formula, system, functional, remark, result
amorphous SiO2 network, one Kr atom, transition-state theory on PBE0-D3(BJ) on r²SCAN+rVV10 geometries, not checked against measurements; a learned potential made the glass; uncertain by an order of magnitude or more, "dilute-gas permeability at 200 °C (log10 of the value in mol/(m s Pa), median of 5 cells) -31.8; dilute-gas permeability at 400 °C (log10 of the value in mol/(m s Pa), median of 5 cells) -26.6; dilute-gas permeability at 900 °C (log10 of the value in mol/(m s Pa), median of 5 cells) -21.3"
porous organosilicate glass (SiCOH) with two methyl groups to three Si (modelled as Si27C18O45H54), one He atom, transition-state theory on r²SCAN+rVV10, "not checked against measurements; the glass is a bond-switching model; may be far too high, as there is hardly a barrier; uncertain by an order of magnitude or more; a real film may be far more permeable; in some cells the top is approximate, as no saddle converged", "dilute-gas permeability at 25 °C (log10 of the value in mol/(m s Pa), median of 5 cells) -11.9; dilute-gas permeability at 200 °C (log10 of the value in mol/(m s Pa), median of 5 cells) -11.8; dilute-gas permeability at 400 °C (log10 of the value in mol/(m s Pa), median of 5 cells) -11.8"